Computed values

[r2SCAN meta-GGA] Ti2NiBe3 (space group R-3m): density = 4.44 g/cm³, cohesive energy = 4.55 eV/atom, states at Fermi level = 0.82 per eV per atom
[r2SCAN meta-GGA] orthorhombic B2 C2 Mg1 (space group #58): density = 2.53 g/cm³, energy above competing phases = -113 meV/atom, cohesive energy = 6.09 eV/atom